First-principles data

A neutral Co vacancy (site 1 of 6) in Ta2NbMoCo12 in C2 (32-atom cell, from the pure elements) was studied in r2SCAN meta-GGA, where its E_f equals 1.77 eV.
Within r2SCAN+rVV10, the neutral point defect V_{Co} in CoPtNi₂ in I-4m2, No. 119 (32-atom simulation cell, with respect to the elemental phases) (remark: doubtful: it includes the strain energy of another functional's geometry) is found to have an E_f of 1.39 eV.
The neutral point defect V_{Pt} in RhPt₂ in I4/mmm, No. 139 (Pt-rich limit, 27-atom supercell) was studied in r2SCAN meta-GGA, where its E_f equals 0.94 eV.
Within r2SCAN meta-GGA, the neutral point defect V_{Zn} in Ag₅ZnIn in P4/mmm, No. 123 (28-atom simulation cell, with respect to the elemental phases) is found to have an E_f of 0.63 eV.
Within PET-OMAD-S (machine-learned potential), the neutral point defect V_{Ga} (site 2 of 3) in Zr₄PtGa₃ in Pmm2, No. 25 (32-atom simulation cell, with respect to the elemental phases) is found to have an E_f of 2.58 eV.
Within HSE06 hybrid DFT, the neutral point defect V_{C} (next to 3 Nb and 1 Si) in NbTi₂Si₂C₅ in P3m1, No. 156 (30-atom simulation cell, with respect to the elemental phases) (remark: doubtful: it includes the strain energy of another functional's geometry) is found to have an E_f of 0.95 eV.
A neutral Au vacancy in SrAuSbSe3 in P21/m (24-atom cell, from the pure elements) was studied in MACE-MPA-0 (machine-learned potential), where its E_f equals 0.35 eV.
The neutral point defect Ag_{Co} in Sc₅Co₂Ag in Fmmm, No. 69 (32-atom simulation cell, with respect to the elemental phases) was studied in vdW-DF (remark: doubtful: it includes the strain energy of another functional's geometry), where its E_f equals 0.91 eV.